* amorphous Al$_2$O$_3$ with 7.2 F atoms/nm², surface Al atom (bonded to F and 3 O; 1.6 Å below the adsorbate-free surface's top heavy atom) beside intact adsorbed H2O, coverage = 0.90/nm2: r2SCAN ΔSCF on r2SCAN+rVV10 geometries (remark: its lab check passed, but had no case like this; one small patch, and a learned potential made the glass; the surface is metastable, as it has a lower form; a bond of the surface opens) core-level Al 2p3/2 binding-energy shift (relative to the substrate's own line) -0.12 eV, initial-state part of the Al 2p3/2 shift (relative to the substrate's own line) -0.57 eV, final-state (screening) part of the Al 2p3/2 shift (relative to the substrate's own line) 0.45 eV